Simulation summary

Task: estimate the RPBE result for diffusion of the pair of substitutional W and a vacancy on Al sites along the Σ5 (310)[001] symmetric tilt grain boundary in L12 Al3Sc (remark: not checked against measurements).
Answer: defect segregation energy with respect to bulk Al₃Sc (negative = bound) -2.24 eV

Q: What does r2SCAN give for diffusion of the pair of substitutional Ag and a vacancy on Al sites along the coincidence interface of Al3Sc(111) with O-terminated α-quartz SiO2(0001) (matched at 3:4 surface cells, rotated by 30°, SiO2 strained by 1.7% and 1.7%) (remark: this method missed its lab check; an idealized interface; a lower structure may exist)?
A: The defect segregation energy with respect to bulk Al₃Sc (negative = bound) is -1.83 eV.